[r2SCAN with half a core hole] amorphous In-Zn oxide (In:Zn = 2:1), O atom (of a hydroxyl; neighbours In at 2.19 Å (which has 6 O), In at 2.23 Å (5 O), In at 2.23 Å (5 O); H at 0.986 Å; 0.99 Å from the defect) at interstitial H (charge +1; as a hydroxyl; nearest metals Zn at 2.3 Å, In at 2.6 Å, In at 2.7 Å, In at 2.7 Å and In at 2.8 Å), 1 eV broadening, energy scale calibrated to ZnO's measured peak (remark: not checked against measurements; a learned potential made the glass; the structure isn't a minimum in HSE06): maximum cross-section σ_max of the 1st of 3 O K-edge absorption peaks = 0.70 Mb, maximum cross-section σ_max of O K-edge absorption peak 2 of 3 = 1.30 Mb, oxygen K-edge X-ray absorption cross section at peak 3 of 3 = 0.49 Mb
[r2SCAN+rVV10] otherwise uncovered (110) surface of GaP, reaction PHC(CH3)3* → PH* + H* + CH2C(CH3)2(g) (β-hydride elimination; the group's β H atom goes to a surface P atom that is bonded to its site) at two bonded surface atoms (Ga-PHC(CH3)3 and P-H), surface cell area 1.25 nm² (remark: not checked against measurements): barrier height = 2.59 eV, reverse barrier height with respect to the products in their adsorbed state = 1.34 eV
[r2SCAN] RuTi (Pm-3m, #221), Ni_Ti (remark: not checked against measurements): Ni impurity formation energy, referenced to bulk Ni and bulk Ti = 2.26 eV
[HSE06] cassiterite (SnO2), Tc_Sn, net magnetization 1 μB (q = +2), 2 μB (q = +1) (remark: such values missed their lab check): E(q = +2, Req of q = +1) − E(q = +2, Req of q = +2) = 0.78 eV, HR factor, q = +2, starting at the q = +1 geometry = 14, effective phonon energy ħΩ in charge state +2, along the +2/+1 configuration coordinate = 47 meV, E(q = +1, Req of q = +2) − E(q = +1, Req of q = +1) = 0.77 eV, HR factor, q = +1, starting at the q = +2 geometry = 14, effective phonon energy ħΩ in charge state +1, along the +2/+1 configuration coordinate = 47 meV
[r2SCAN with a full core hole] amorphous indium-gallium oxide (1:5 In:Ga), O atom (neighbours Ga at 1.82 Å (which has 4 O), Ga at 1.92 Å (5 O), Ga at 2.02 Å (5 O)), sample 8, generated by quenching, no defect introduced, smeared by 1 eV, energy axis anchored to the peak position measured for ZnO (remark: not checked against measurements; a learned potential made the glass): maximum cross-section σ_max of the 1st of 3 O K-edge absorption peaks = 1.27 Mb, maximum cross-section σ_max of O K-edge absorption peak 2 of 3 = 0.72 Mb, oxygen K-edge X-ray absorption cross section at peak 3 of 3 = 0.45 Mb
[HSE06 on r2SCAN+rVV10 geometries] a free-standing (110) film of 6 cation layers cut from tetragonal (P42/nmc) ZrO2, indexed on a 3.6 × 3.6 × 5.2 Å cell, with 3 H2O taken up on each face per 26 Å² cell (remark: not checked against measurements; the bare film is only metastable; some molecules are loosely bound and turn easily; sensitive to the arrangement of H): ionization energy shift with respect to the bare film (referenced to the bulk band edge, average of both faces) = -1.92 eV
[HSE06 on r2SCAN geometries] amorphous gallium-zinc oxide (5:1 Ga:Zn), O atom (bonded to 2 Ga and 1 Zn; 3.85 Å from the defect) at two interstitial H from a split H2 (charge 0; as one H on metal and a hydroxyl; the metals nearest to either H are Ga at 1.6 Å, Ga at 2.4 Å, Ga at 2.5 Å, Zn at 2.8 Å and Ga at 3.0 Å) (remark: such values missed their lab check; a learned potential made the glass): ¹⁷O C_Q = 5.80 MHz
[HSE06-D3(BJ)//r2SCAN+rVV10] α-cristobalite SiO2(101) at a hydroxyl coverage of 4.9 nm⁻² (one OH per silanol Si), reaction O-GaEt2* + H2O2 → O-GaEt(OEt)* + H2O (oxidant's insertion; following O-H* + GaEt3 → O-GaEt2* + C2H6; the grafted Ga is bonded to one O and one OH of the surface), 1.63 nm² surface cell (remark: the saddle covers only a later part of the step): theoretical E_LUMO − E_HOMO of the thin slab in the TS configuration (surface states counted) = 6.43 eV